DFT results

## rhombohedral K₆TeO₆ (R-3, No. 148)
r2SCAN results
mean K Bader volume: 19.7 Å3
mean Te Bader volume: 9.2 Å3
mean O Bader volume: 16.6 Å3

## tetragonal RbLiMnI₄ (I-4, No. 82)
r2SCAN+U+rVV10 results
mean Rb Bader volume: 29.5 Å3
mean Li Bader volume: 4.0 Å3
mean Mn Bader volume: 18.1 Å3
mean I Bader volume: 55.6 Å3

## Rb2LiYCl6 (P21/c)
r2SCAN+rVV10 results
mean Rb Bader volume: 28.1 Å3
mean Li Bader volume: 3.6 Å3
mean Y Bader volume: 13.6 Å3
mean Cl Bader volume: 32.5 Å3

## tetragonal Sr₃Au₂ (P4/mbm, No. 127)
r2SCAN results
mean Sr Bader volume: 25.6 Å3
mean Au Bader volume: 42.2 Å3

## orthorhombic Sb₃Te (Cmcm, No. 63)
r2SCAN+rVV10 results
mean Sb Bader volume: 30.2 Å3
mean Te Bader volume: 31.9 Å3

## Na3Ca2NbSe6 (C2/m)
r2SCAN+rVV10 results
mean Na Bader volume: 9.5 Å3
mean Ca Bader volume: 13.4 Å3
mean Nb Bader volume: 13.5 Å3
mean Se Bader volume: 36.9 Å3

## cubic Sr₂YPdO₆ (Fm-3m, No. 225)
r2SCAN results
mean Sr Bader volume: 17.4 Å3
mean Y Bader volume: 11.2 Å3
mean Pd Bader volume: 9.8 Å3
mean O Bader volume: 13.8 Å3

## monoclinic IrVSe₄ (Cm, No. 8)
r2SCAN+rVV10 results
mean Ir Bader volume: 16.4 Å3
mean V Bader volume: 9.3 Å3
mean Se Bader volume: 24.5 Å3